First-principles data

Crystal; Space group; System; Method; Remark; Result; measured
Rh3As2; P-3m1; -; DFT-HSE06; -; calculated E_g 0.00 eV; -
In2Ga2N3As; Pmm2; -; DFT-r2SCAN; without LO-TO splitting; highest optical phonon frequency at Γ 558 cm^-1; -
MgSbSeSI; C2/m; -; DFT-PBEsol; -; total (electronic + ionic) dielectric constant 31.1; -
BaFe2PAs; Fmm2; -; DFT-PBEsol; -; "DOS near E_F (about ±0.4 eV) 0.702 states/eV per atom; highest Γ-point phonon frequency of the simulation cell 420.6 cm^-1"; -
HfTaAg; P4/nmm; -; DFT-r2SCAN; -; "ab-plane electron-phonon resistivity at 300 K 25.02 μΩ cm; phonon-induced electrical resistivity in the c direction at 300 K 44.20 μΩ cm; λ_ep 0.591; electronic MFP λ_e (T = 300 K) 4.151 nm"; -
ErMn2Si2; I4/mmm; -; DFT-r2SCAN; -; "DOS near E_F (about ±0.2 eV) 1.319 states/eV per atom; spin polarisation near the Fermi level -73.50 %; maximum atom-resolved spin moment 2.644 μ_B"; ordered moment 8.9 μB (for Er)
CoGe2 (cobalt digermanide); Cmce; -; DFT-r2SCAN; -; distance from germanium to the furthest atom in its first coordination sphere 2.985 Å; -
TaNiB; Cmcm; -; DFT-r2SCAN; -; "λ_ep 0.253; electronic MFP λ_e (T = 300 K) 9.537 nm"; -
Ba2Ca2Au4As3P; Cm; -; DFT-HSE06; -; ΔH_mix relative to BaCaAu2As2 (P-3m1) and BaCaAu2P2 (P-3m1) 2.145 meV/atom; -
HfPtCuIn; F-43m; -; DFT-r2SCAN; -; "DOS near E_F (about ±0.2 eV) 0.343 states/eV per atom; average v_F 4.942 10⁵ m/s; free-carrier plasma energy averaged over all directions 3.584 eV; ⟨ρλ⟩ (orientational average) 19.87 10⁻¹⁶ Ω m²"; -
BaGe2Te3; P-3m1; -; LDA (VWN); -; calculated min. direct gap 1.120 eV; -
WAlS4; Cmmm; -; DFT-r2SCAN; -; DOS near E_F (about ±0.4 eV) 0.506 states/eV per atom; -
BaCaPF; P4/nmm; -; BEEF-vdW; -; m_e* 1.21 m0; -
fcc palladium; -; +1.6% [111] uniaxial strain; PBEsol+DMFT; -; "largest lasting magnetic moment of any d shell in the paramagnetic regime 0.141 μ_B; largest instantaneous d-shell magnetic moment 0.740 μ_B; quasiparticle mass enhancement 1.306"; -
LaNi2Mg; R-3m; same cell size and shape as LaNi2In; DFT-r2SCAN; -; "average nearest-neighbor distance ⟨d_NN⟩ 2.624 Å; avg. NN distance at the Mg site (6 neighbors) 2.595 Å"; -
Sc4S; R-3m; under 1 GPa; MACE-MPA-0 (machine-learned potential); -; wavenumber of the lowest-lying optical phonon at the Brillouin zone centre (negative if imaginary) 74.70 cm^-1; -
HfNiTi2Si4; Pm; -; r²SCAN+SOC; -; volume 15.2 Å³/atom; -
SrY2O4; Fd-3m; -; r²SCAN+rVV10; -; m_e* 0.46 m0; -
VAgSi2; P4/mmm; -; DFT-r2SCAN; -; volume 14.7 Å³/atom; -
Cu2TiAs2; P-3m1; -; MACE-MPA-0 (machine-learned potential); -; volume 16.3 Å³/atom; -
CuSn2; I4/mcm; -; DFT-PBEsol; -; wavenumber of the lowest-lying optical phonon at the Brillouin zone centre (negative if imaginary) 67.59 cm^-1; -
Sr5MgO6; C2/m; +2% biaxial strain in the (100) plane; r²SCAN+D3(BJ)-ATM; -; "total energy per atom referenced to zero strain 7.527 meV/atom; ⟨σ_∥⟩ (tension positive) 3.731 GPa"; -
HfZrCo2Zn; Imm2; -; HSE12s; without LO-TO splitting; highest optical phonon frequency at Γ 258 cm^-1; -
K2AlF6; P-3m1; -; DFT-HSE06; -; calculated E_g 0.00 eV; -